First-principles data

Compound & Space group & System & Functional & DOS near E$_{F}$ (about ±0.4 eV) [states/eV per atom] \\
\hline
Zr$_{6}$AlTe$_{2}$ & P31m & - & DFT (PBEsol) & 0.760 \\
cubic Laves phase YbIr$_{2}$ & - & Lu replacing Yb, on 1 of 8 sublattice sites & r²SCAN+rVV10 & 0.735 \\
Ti$_{2}$NbGe$_{2}$ & P4/mbm & neutral Ge-site vacancy, simulation box of 40 atoms & vdW-DF-cx & 0.656 \\
NbMoN & P4/nmm & neutral Mo-site vacancy, simulation box of 24 atoms & r2SCAN meta-GGA & 0.411 \\
Ba$_{2}$HgIn & Immm & - & HSE06 hybrid DFT & 0.677 \\
CaLa$_{2}$Zn & P4mm & - & vdW-DF-cx & 1.169 \\
YSc$_{4}$ & C2/m & neutral Sc-on-Y antisite defect, simulation box of 30 atoms & r2SCAN meta-GGA & 1.784 \\
ZrTaNb$_{4}$N$_{6}$ & P3m1 & Sb replacing Nb (site 4 of 4), on 1 of 16 sublattice sites & r²SCAN-L & 0.291 \\